Computed values

formula	symmetry	system	method	remark	result	experiment
Ni3Al4	C2/m	(001) surface, 12.4 Å film	RPBE	doubtful: it includes the strain energy of another functional's geometry	surface energy 2.05 J m⁻²	-
cubic K4BrCl3	Pm-3m	-	PET-MAD-S 1.6 (machine-learned potential)	-	volume per atom 32.4 Å³ per atom	-
A15 Nb3Al	-	-	DFT (PBE)	-	DOS within ~0.4 eV of EF 1.312 states/eV per atom	-
orthorhombic Zr3CN2	Immm	-	DFT (PBEsol)	-	volume per atom 12.1 Å³ per atom	-
alpha-SnO	P4/nmm	two-dimensional structure, 5 ML	PBE+D3(BJ)	-	EA 4.00 eV	SnO (P4/nmm): electron affinity = 3.8 eV (printed film about 4 nm thick, UPS)
CsTiI3	Pm-3m	-	DFT (PBEsol)	-	theoretical density 5.031 g cm⁻³; ⟨dNN⟩ 3.087 Å; lattice constant a 5.701 Å; average bond length from I to its 2 closest atoms 2.851 Å	-
rhombohedral In2Ga2Sb3P	R3m	-	PET-MAD-S 1.6 (machine-learned potential)	-	elastic stiffness constant C44 23.21 GPa; highest phonon frequency at q = 0 for the cell used in the calculation 313.2 1/cm; ν_VRH 0.284; Vickers hardness HV from an empirical formula 3.604 GPa; longitudinal wave speed cL in a polycrystal 3.852 km/s; transverse elastic wave velocity in the polycrystal 2.115 km/s	-
orthorhombic NbV3O8	C222	-	DFT-LDA	-	volume per atom 11.0 Å³ per atom	-